crystal & symmetry & theory & result \\
\hline
NbVSe$_{4}$ & No. 187 & r2SCAN+rVV10 & mean Bader basin volume (Nb) 13.6 Å³; mean Bader basin volume (V) 10.1 Å³; mean Bader basin volume (Se) 26.5 Å³ \\
InCrF$_{4}$ & No. 15 & r2SCAN+U & mean Bader basin volume (In) 25.1 Å³; mean Bader basin volume (Cr) 7.5 Å³; mean Bader basin volume (F) 13.3 Å³ \\
La$_{3}$Co$_{4}$Al$_{4}$ & No. 217 & r2SCAN & mean Bader basin volume (La) 23.2 Å³; mean Bader basin volume (Co) 20.8 Å³; mean Bader basin volume (Al) 14.9 Å³ \\
Ba$_{4}$AuIn$_{2}$ & No. 139 & r2SCAN & mean Bader basin volume (Ba) 34.5 Å³; mean Bader basin volume (Au) 49.8 Å³; mean Bader basin volume (In) 47.3 Å³ \\
hexagonal close-packed lutecium & - & r2SCAN & mean Bader basin volume (Lu) 29.0 Å³ \\
TiPdIn & No. 194 & r2SCAN & mean Bader basin volume (Ti) 12.2 Å³; mean Bader basin volume (Pd) 21.1 Å³; mean Bader basin volume (In) 18.9 Å³ \\
Ag$_{3}$SeAt & No. 4 & r2SCAN+rVV10 & mean Bader basin volume (Ag) 20.6 Å³; mean Bader basin volume (Se) 25.1 Å³; mean Bader basin volume (At) 39.0 Å³ \\
NpRhIr$_{2}$B$_{2}$ & No. 65 & r2SCAN & mean Bader basin volume (Np) 18.2 Å³; mean Bader basin volume (Rh) 14.8 Å³; mean Bader basin volume (Ir) 16.7 Å³; mean Bader basin volume (B) 7.1 Å³ \\